Calculated properties

We ran HSE06 on r2SCAN geometries on an O atom (bonded to 1 In, 1 Ga and 1 Zn; 3.33 Å from the defect) at an O vacancy holding one H (charge +1; as H on metal; the missing O was bonded to 1 In, 2 Ga and 1 Zn; nearest metals Ga at 1.9 Å, Zn at 2.1 Å, In at 2.3 Å, Ga at 2.5 Å and Ga at 2.9 Å) in InGaZnO<sub>4</sub> (amorphous) (remark: such values missed their lab check; a learned potential made the glass) and found that its nuclear quadrupole coupling constant C_Q of ¹⁷O is 5.48 MHz.
When the transition state of the gas-phase abstraction TiBr4 + H → TiBr3 + HBr (doublet path) is calculated with ωB97X-D3(BJ), the interatomic distance R(Ti-Br) of the cleaving bond is 2.32 angstrom, the MBO of the breaking Ti–Br bond is 1.13, the H-Br distance (forming bond) is 2.01 angstrom and the Mayer bond index for the forming H-Br bond is 0.23.
When an isolated Ta⁰–W⁰ atom pair (lowest state found, V(r)/(Z_1Z_2e²/4πε_0r)) is calculated with scalar-relativistic r2SCAN (remark: not checked against measurements), the Coulomb screening factor for atoms 1 Å apart is 0.00332.
When an ordered monolayer of the carboxylic acid C12H22O2 (R-COOH → RCOO* + H*, R = undec-10-enyl, H* on a surface anion) on bare monoclinic HfO<sub>2</sub>(-111) substrate (areal density 4.58 nm⁻², 2-molecule supercell) is calculated with rev-vdW-DF2 (remark: not checked against measurements), the reaction energy per molecule relative to the uncoated surface and gas-phase molecules (negative = favorable) is -2.80 eV and the area-normalized reaction energy with respect to the uncoated substrate and the vapor (negative values favorable) is -12.8 eV/nm².
We ran ωB97X-D3(BJ) on gaseous Htriaz⁻ (doublet, anion of: 1,3-diisopropyltriazene) (remark: more diffuse functions might bind the anion more; the ion is at best metastable) and found that its ZPE is 5.777 eV.
When an O atom (bonded to 4 In; 2.79 Å from the defect) at an O vacancy (charge 0; the missing O was bonded to 3 In and 1 Ga; nearest metals In at 2.1 Å, In at 2.1 Å, Ga at 2.2 Å, In at 2.4 Å and In at 2.6 Å) in amorphous indium gallium zinc oxide with an atomic ratio of In:Ga:Zn = 3:1:1 is calculated with LAK on r2SCAN geometries (remark: such values missed their lab check; a learned potential made the glass; it may ionize in a larger cell), the nuclear quadrupole coupling constant C_Q of ¹⁷O is 2.36 MHz.
When Pca2₁ HfO<sub>2</sub> with Y on 3.12% and Ta on 3.12% of the cation sites (stress-free, one Hf<sub>30</sub>YTaO<sub>64</sub> SQS, monodomain, 1 = long axis, 3 = polarization direction with fluorite as the nonpolar reference) is calculated with DFT (LDA) (remark: not checked against measurements), the second-order elastic constant C11 is 424 GPa, the second-order elastic constant C22 is 415 GPa, the second-order elastic constant C33 is 397 GPa, the second-order elastic constant C23 is 140 GPa, the second-order elastic constant C13 is 134 GPa and the second-order elastic constant C12 is 171 GPa.
We ran ωB97M-V/C-PCM//B3LYP-D4 on aqueous hydrolysis of the silicon–nitrogen bond by H2O in silicon nitride modeled as the Si(NH<sub>2</sub>)<sub>3</sub>-N(SiH<sub>3</sub>)<sub>2</sub> cluster (associative route in pure H₂O, 3 explicit waters in addition to the reactants) (remark: this method missed its lab check) and found that its reactant-complex free energy at 25 °C, referenced to the free reactants is 24.3 kJ mol⁻¹, its free energy of the Si–O bond-forming transition state TS1 relative to the isolated reactants at 25 °C is 88.6 kJ mol⁻¹, its ΔG(INT1, adduct) at 25 °C relative to separated reactants is 11.0 kJ mol⁻¹, its Gibbs free energy of the second intermediate (adduct) relative to the separated reactants at 25 °C is 63.7 kJ mol⁻¹, its G(TS3, Si-N breaking) − ΣG(isolated reactants) at 25 °C is 72.9 kJ mol⁻¹ and its ΔG of the product complex vs. separated reactants (25 °C) is -28.5 kJ mol⁻¹.
We ran HSE06 on r2SCAN geometries on an In atom (neighbours O at 2.09, 2.11, 2.13, 2.17, 2.40 and 2.55 Å; nearest metal Zn at 2.80 Å; 4.37 Å from the defect) at an O vacancy (charge +1; the missing O was bonded to 1 In, 1 Ga and 1 Zn; nearest metals In at 2.2 Å, Ga at 2.5 Å, Zn at 2.6 Å, Zn at 2.7 Å and In at 3.4 Å) in amorphous indium gallium zinc oxide with an atomic ratio of In:Ga:Zn = 3:2:1 (remark: not checked against measurements; a learned potential made the glass; it may ionize in a larger cell; this method's Ga and In couplings were 30 to 70% too small in two measured radicals; the isotropic part lacks core polarization; this form is never the stable one in HSE06) and found that its isotropic hyperfine interaction with the indium-115 nucleus is 292 MHz, its ¹¹⁵In hyperfine coupling tensor principal component (smallest in magnitude) is 291 MHz, its principal hyperfine parameter A<sub>ii</sub> of ¹¹⁵In (second largest in magnitude) is 291 MHz and its largest-magnitude eigenvalue of the In-115 hyperfine matrix is 293 MHz.
We ran r2SCAN+rVV10 on layered hexagonal (held flat) Al0.67Sc0.33N with Y on 8.33% of the cation sites (clamped to the wurtzite phase's (0001) plane at +1% biaxial strain, one quasi-random Al28Sc16Y4N48 cell) and found that its ECN(Al) is 3.7, its average bond length l<sub>av</sub> of Al is 1.900 angstrom, its ECN(Sc) is 4.4, its average bond length l<sub>av</sub> of Sc is 2.073 angstrom, its ECN(Y) is 4.7 and its average bond length l<sub>av</sub> of Y is 2.190 angstrom.
We ran harmonic transition-state theory on optB88-vdW//rev-vdW-DF2 on the reaction IrCl(CO)3* + Al* → Ir(CO)3* + AlCl* on Ir(111) (remark: the same calculation in rev-vdW-DF2 missed its lab check on barriers) and found that its 200 °C forward rate constant per site at unit coverages, log10(k/s⁻¹) is 11.8, its 300 °C forward rate constant per site at unit coverages, log10(k/s⁻¹) is 11.9, its 400 °C forward rate constant per site at unit coverages, log10(k/s⁻¹) is 12.0 and its log10 of the backward rate constant in site⁻¹ s⁻¹ at 300 °C and unit coverages is -0.1.
We ran ωB97M-V/SMD//B3LYP-D4 with no outer waters on [PbF<sub>2</sub>(OH)]- in aqueous media (singlet trigonal-pyramidal species) and found that its IAO-derived charge on the lead atom is 1.24 e, its mean IAO partial charge on the F ligands is -0.77 e, its IAO partial charge of the OH ligand is -0.69 e and its charge of the most positive hydrogen atom in the intrinsic atomic orbital basis is 0.362 e.
When dissociative electron attachment to gas-phase GeH(OH)<sub>2</sub> yielding Ge(OH)<sub>2</sub>⁻ + H is calculated with r2SCAN-D4//ωB97X-D3(BJ) (remark: not checked against measurements), the thermodynamic energy threshold E<sub>thr</sub> at 0 K is 1.02 eV.
When an O atom (bonded to 1 Ga and 3 Zn; 3.79 Å from the defect) at interstitial H (charge -1; as H on metal; nearest metals Ga at 1.6 Å, Zn at 1.8 Å, Zn at 2.8 Å, Ga at 2.9 Å and Ga at 2.9 Å) in Ga-Zn-O in the amorphous phase (Ga:Zn at. ratio 1:2) is calculated with LAK on r2SCAN geometries (remark: such values missed their lab check; a learned potential made the glass; usually not the lowest form at this charge), the nuclear quadrupole coupling constant C_Q of ¹⁷O is -2.21 MHz.
When Ge–Si bond cleavage in Ge(SiH<sub>3</sub>)<sub>3</sub>-SiH<sub>3</sub> (a cluster model of SiGe) by HF<sub>2</sub>⁻ in aqueous solution (reactants plus 3 explicit H2O, etchant conc. 1 M, direct non-adduct route) is calculated with LC-ωPBE-D3(BJ)/SMD//B3LYP-D4 (remark: this method missed its lab check; ωB97M-V's barriers for Ge and SiGe are far above those from measured etch rates), the free energy of activation ΔG<sub>act</sub> (25 °C, max. rise from reactants or any prior minimum) is 194.5 kJ mol⁻¹ and the log10 of the reaction rate per bond in 1/s from the Eyring equation at 25 °C with 1 M etchant is -21.3.
When an N atom (in a molecule with no bond to the surface; bonded to 2 C and Ta; one of 4 alike) of intact adsorbed Ta(NMe2)5 on amorphous SiO2 with 4.1 OH per nm² (coverage 0.69 per nm²) is calculated with r2SCAN ΔSCF on r2SCAN+rVV10 geometries (remark: not checked against measurements; one small patch, and a learned potential made the glass; the surface is metastable, as it has a lower form; at best metastable, as a reacted form is lower), the core-level N 1s binding-energy shift (relative to N bonded to 2 C and Ta in gaseous Ta(NMe2)5, 1.45, 1.45 and 2.04 Å from its heavy neighbours) is -0.06 eV, the initial-state part of the N 1s shift (relative to N bonded to 2 C and Ta in gaseous Ta(NMe2)5, 1.45, 1.45 and 2.04 Å from its heavy neighbours) is 0.62 eV and the final-state (screening) part of the N 1s shift (relative to N bonded to 2 C and Ta in gaseous Ta(NMe2)5, 1.45, 1.45 and 2.04 Å from its heavy neighbours) is -0.68 eV.
We ran unimolecular rate theory on ωB97M-V//PBE0-D3(BJ) on gaseous Rh(EtCp)(chd) (10 Pa in 100 Pa of N2, chd: 1,3-cyclohexadiene) (remark: this method missed its lab check on main-group rates; faster routes may be missing; the fastest channel needs a change of spin, so may be far slower; unsure, as CCSD(T) disagrees) and found that its decadic logarithm of the maximum total rate coefficient for single-step unimolecular decomposition in s⁻¹ at 100 °C is -22.3, its decadic logarithm of the maximum total rate coefficient for single-step unimolecular decomposition in s⁻¹ at 200 °C is -13.1, its decadic logarithm of the maximum total rate coefficient for single-step unimolecular decomposition in s⁻¹ at 300 °C is -7.1, its decadic logarithm of the maximum total rate coefficient for single-step unimolecular decomposition in s⁻¹ at 400 °C is -2.9 and its T(k<sub>tot</sub>,upper = 0.01 s⁻¹) for one-step unimolecular decomposition is 425 °C.
We ran transition-state theory on rev-vdW-DF2//r2SCAN+rVV10 on bis(tert-butylimido)bis(dimethylamido)molybdenum adsorbed on a full inhibitor layer of trimethoxy(propyl)silane (bound by Si(nPr)(OMe)3 → SiC5H13O2* + CH2O* + ½ H2; 2.0 per nm²) on clean Mo(110) (1.54 nm² supercell, gas pressure 10 Pa) (remark: not checked against measurements; with estimated vibrations) and found that its base-10 logarithm of the equilibrium fractional coverage of the intact adsorbate at 250 °C, without reactions is -9.3.
We ran DFT (r2SCAN) on interstitial B at the coincidence interface of NiAl(110) with bcc Ta(110) (minimum-energy interstitial site, Γ = 1/(0.70 nm²), surface cells 2:3, twist θ = 0°, strain ε(Ta) = 0.1% and 0.1%) (remark: not checked against measurements; an idealized interface, with no sites tried inside the Ta) and found that its segregation energy from the NiAl lattice interior, interstitial reference site (negative = stable segregation) is -4.14 eV.
We ran transition-state theory on HSE06-D3(BJ)//r2SCAN+rVV10 on the reaction N-H* + HfCp2Cl2 → N-Hf(C5H5)Cl2* + CpH (HfCp2Cl2 = dichlorobis(cyclopentadienyl)hafnium) on a-Si<sub>3</sub>N<sub>4</sub> slab terminated by NH<sub>2</sub> (4.3 nm⁻²) and NH (4.3 nm⁻²) (1.16 nm² supercell, gas pressure 10 Pa) (remark: r2SCAN+rVV10 missed its lab check on sticking probabilities; a higher saddle may lie on the way; its edge-sharing tetrahedra may be unusually reactive; one patch of a glass that a learned potential made; the adsorbed and transition states count from slightly different forms of the surface; the slab has a lower form; with estimated vibrations) and found that its log10 k<sub>fwd</sub> (k<sub>fwd</sub> in s⁻¹, adsorbed reactant) at 250 °C is -4.5.
We ran optB88-vdW//rev-vdW-DF2 on CH<sub>2</sub>C adsorbed on the Ni/Si termination of NiSi(111) (remark: the same calculation in rev-vdW-DF2 missed its lab check) and found that its formation energy ΔE<sub>f</sub> with respect to gaseous CH<sub>4</sub> and H<sub>2</sub> is 1.90 eV.
When a free pair of neutral chlorine atoms (ΔE = E<sub>pair</sub> − ΣE_atom, lowest electronic state identified) is calculated with scalar-relativistic ωB97M-V (remark: not checked against measurements), the interaction energy at a separation of 0.15 Å is 10259.5 eV, the interaction energy at a separation of 0.2 Å is 5894.0 eV, the interaction energy at a separation of 0.25 Å is 3728.7 eV, the interaction energy at a separation of 0.3 Å is 2567.1 eV, the interaction energy at a separation of 0.35 Å is 1822.6 eV and the interaction energy at a separation of 0.4 Å is 1291.3 eV.
When the reaction [C2H5O]* + MoOCl4 → Cl* + [C2H5O]MoOCl3 at a full inhibitor layer of ethanol (bound by EtOH + OH* → C2H5O* + H2O; 5.4 per nm²), less one molecule per cell, on amorphous Al2O3 with 7.2 OH per nm² (1.11 nm² cell) is calculated with r2SCAN+rVV10 (remark: not checked against measurements; one patch of a glass that a learned potential made; the slab has a lower form), the ΔE<sub>r</sub> for non-interacting reactants going to non-interacting products is 0.38 eV.
When wz-AlN with Sc on 33.3% of all cation sites, ordered into alternate cation layers along c (σ = 0, Al<sub>32</sub>Sc<sub>16</sub>N<sub>48</sub> cell, uniform +P → layered hexagonal → −P switching) is calculated with DFT (PBEsol) (remark: not checked against measurements), the activation barrier for ferroelectric switching is 73.0 meV per formula unit and the end-point energy difference of the switching path (final minus initial) at fixed dopant arrangement is 0.0 meV per formula unit.
When gaseous CF4 (name: carbon tetrafluoride) is calculated with r2SCAN-D4//ωB97X-D3(BJ) (remark: this method's mean absolute error is over its lab check's limit), the vertical ionisation energy (VIE) is 14.95 eV.
When a free-standing (100) film of 8 cation layers cut from rock salt (Fm-3m) MgO (2×2 cell, with 5 H2O taken up on each face per 35 Å² cell) is calculated with one-shot HSE06 on r2SCAN+rVV10 orbitals and geometries (remark: not checked against measurements; some molecules are loosely bound and turn easily; sensitive to the arrangement of H; the k-mesh can miss a band edge), the EA (bulk band edge, mean of both faces) is -1.25 eV.
We ran HSE06 on r2SCAN+rVV10 geometries on the polar Pca2₁ phase of ZrO<sub>2</sub> with 6.25 cat.% Gd and compensating vacancies on 1.56% of O sites ((111) thin film, in-plane biaxial strain -1%, one Zr<sub>30</sub>Gd<sub>2</sub>O<sub>63</sub> quasirandom supercell, homogeneous ferroelectric switching along the Pbcm path in which O²⁻ penetrates the cation planes) (remark: 4f levels left out) and found that its calculated E<sub>gap</sub> (at the transition state) is 4.63 eV.
When fluorine trapped by the scandium vacancy in ScAl (Pm-3m, no. 221) is calculated with PBEsol on rescaled r2SCAN geometries (remark: not checked against measurements), the log10 of the vacancy concentration per host atom required to trap 50% of the F at 100 °C is -4.8, the log10 of the vacancy concentration per host atom required to trap 50% of the F at 400 °C is -3.0 and the log10 of the vacancy concentration per host atom required to trap 50% of the F at 800 °C is -2.1.
We ran B3LYP-D4/C-PCM on the third transition state in the aqueous cleavage of the Si-Si bond of SiH2(OH)-SiH2OH (a cluster model of silicon) by HF2⁻ (3 further explicit waters, etchant at 1 mol/L, associative path; at this point: 2 H transfers) and found that its d(Si–Si) for the bond to the leaving group is 4.098 angstrom and its abs(ν<sub>imag</sub>) is 431 1/cm.
We ran transition-state theory on r2SCAN+rVV10 on the reaction Si-OH + HCl → Si-Cl + H2O of one molecule with one Si-OH bond in OH-containing amorphous SiO<sub>2</sub> (OH/Si molar ratio 1/6, cell composition Si<sub>36</sub>O<sub>75</sub>H<sub>6</sub>) (r(Si–O) = 1.62 Å, θ(Si–O–H) = 118°, one bond selected for low E<sub>TS</sub>, attacked Si CN = 4 (O), leaving O CN = 1 (H) + 1 (Si)) (remark: not checked against measurements; the glass is a bond-switching model; may be several orders of magnitude too high; rough, as the saddle's unstable mode wasn't resolved; a higher saddle may lie on the way; no tunnelling or back reaction) and found that its log₁₀ of the elementary-step rate constant in s⁻¹ once the molecule has reached the bond, at 25 °C is -9.0 and its log₁₀ of the pseudo-first-order rate constant per bond in s⁻¹, in equilibrium with gas at 1 bar and 25 °C is -9.0.
When the reaction SiH4* → SiH3* + H* on Si-terminated tetragonal MoSi2(112) precovered with 14.5 F per nm² (1.24 nm² cell) is calculated with optB88-vdW//rev-vdW-DF2 (remark: the same calculation in rev-vdW-DF2 missed its lab check on clean surfaces' barriers; the layer has a lower arrangement that the search missed; the barrier may be too high, as the path starts above the reactants' lowest state; the saddle has no imaginary mode on a rigid slab; the surface itself rearranges; the layer rearranges into a higher form than its reference, and a lower one may exist; may include a further rebuilding of the surface), the energy of the activated complex relative to the reactant in the gas phase is 0.95 eV and the difference in gas-referenced transition-state energy between the covered and clean surfaces (covered − clean) is 0.67 eV.
We ran LAK with a full core hole on r2SCAN geometries on an O atom (neighbours Zn at 1.90 Å (which has 4 O), Zn at 2.05 Å (4 O), In at 2.14 Å (6 O); 2.98 Å from the defect) at an O vacancy (charge +2; the missing O was bonded to 1 In, 1 Ga and 1 Zn; nearest metals Zn at 2.3 Å, Ga at 2.7 Å, In at 3.0 Å, In at 3.1 Å and Ga at 3.4 Å) in amorphous indium gallium zinc oxide with an atomic ratio of In:Ga:Zn = 2:1:2 (spectrum broadened by 1 eV, photon energies calibrated using the experimental ZnO peak) (remark: not checked against measurements; a learned potential made the glass) and found that its X-ray absorption cross-section σ at O K-edge peak 1 of 3 is 0.90 Mb, its O K-edge XAS peak cross-section (peak 2 of 3) is 0.76 Mb and its O K-edge XAS peak height (absolute cross section, 3rd of 3 peaks) is 0.39 Mb.